formula  space group  case  theory  remark  result
GaAl2PAs2  Imm2, No. 44  constrained to the InAl2PAs2 lattice  TPSS  -  hole mass (harmonic mean over directions) 0.199 m_e
HfSiN2O  Cc, No. 9  -  rev-vdW-DF2  doubtful  hole mass (harmonic mean over directions) 1.892 m_e
Hf2ZrTiO8  P-4m2  -  DFT-PBE  doubtful: the differences between the cells may be largely numerical noise or rounding  hole mass (harmonic mean over directions) 1.222 m_e
HfPtS4  P2/m, No. 10  -  r²SCAN+D3(BJ)  -  hole mass (harmonic mean over directions) 0.665 m_e
SrCaTi2O6  P4/mmm, No. 123  -  optB86b-vdW  doubtful  hole mass (harmonic mean over directions) 1.164 m_e
TlCdI3 (thallium cadmium triiodide)  Cmcm, No. 63  -  DFT (r2SCAN)  -  hole mass (harmonic mean over directions) 0.896 m_e
CsScF4  I-4m2, No. 119  -  DFT (LDA)  -  hole mass (harmonic mean over directions) 4.629 m_e
high-temperature clinoenstatite (magnesium metasilicate)  C2/c, No. 15  +1.5% (001) biaxial strain, out-of-plane dimension fixed  DFT-PBE  -  hole mass (harmonic mean over directions) 3.682 m_e; energy relative to the unstrained cell 3.292 meV/atom; mean in-plane stress, positive in tension 3.030 GPa
Mg3Zn5SSe7  Pm, No. 6  (010) in-plane biaxial strain of -3%  DFT-PBE  -  hole mass (harmonic mean over directions) 0.367 m_e; energy relative to the unstrained cell 13.81 meV/atom; mean in-plane stress, positive in tension -2.961 GPa
CaCdF4  P4/nmm  -  DFT (LDA)  -  hole mass (harmonic mean over directions) 1.189 m_e
La2ScGaO6  Fm-3m, No. 225  -  DFT-PBEsol  doubtful  hole mass (harmonic mean over directions) 0.946 m_e
GeSiO4  Pc, No. 7  [010] axis strained uniaxially by +0.5%  DFT-PBE  -  hole mass (harmonic mean over directions) 2.553 m_e